Crystal & Space group & System & Theory & Calculated bandgap [eV] \\
\hline
Na$_4$SiGeO$_6$ & Cm, #8 & superlattice, 1/1 stacking & DD-RSH-CAM & 7.88 \\